Computed values

Q: What does r2SCAN give for Hf2Ta (No. 164)?
A: The cell volume per atom is 20.6 Å³ per atom.

Task: estimate the r2SCAN result for Ba4Y3AgAl4O15 (No. 36).
Answer: net magnetization 0.00 μ_B/atom

Experiment gives SiTe (amorphous) an optical gap of 1.24 eV (mobility edge to mobility edge transition, pump-probe reflectivity).
Q: What does HSE06 give for SiTe (Cmc21)?
A: The calculated band-gap energy is 0.99 eV.

Q: What does r2SCAN+rVV10 give for Hg2AsP3 (P21)?
A: The cell volume per atom is 23.7 Å³ per atom.

Task: estimate the r2SCAN result for ordered In0.75Ga0.25N (No. 121).
Answer: modulus of rigidity 66 GPa and Young's modulus 172 GPa

Q: What does r2SCAN give for B2 VRu?
A: The mass per unit volume is 9.38 g/cc, the signed distance to the hull of all other phases (positive above) is 17 meV per atom, the cohesive energy is 5.80 eV/atom and the electronic density of states at the Fermi level N(E_F) is 0.97 per eV per atom.

Q: What does r2SCAN+U give for Fe3RhO6 (No. 146)?
A: The mass per unit volume is 5.91 g/cc and the signed distance to the hull of all other phases (positive above) is 20 meV per atom.

Task: estimate the r2SCAN result for ZnGaON (No. 156) (temperature: 300, grain: 20).
Answer: lattice thermal conductivity along the most conductive direction at 300 K (BTE, r2SCAN) 76.59 W/(m K), mean κ_lat at 300 K with no phonon–isotope scattering (r2SCAN phonon BTE) 77.87 W/(m K), r2SCAN BTE 4ph share of heat-carrying phonon scattering at T = 300 K 7.1 %, κ-weighted median phonon MFP (r2SCAN, BTE, 300 K) 410.4 nm, r2SCAN-BTE κ_l ∥ a at 300 K 76.59 W/(m K) and b-axis κ_l at T = 300 K obtained by solving the BTE with the r²SCAN functional 76.59 W/(m K)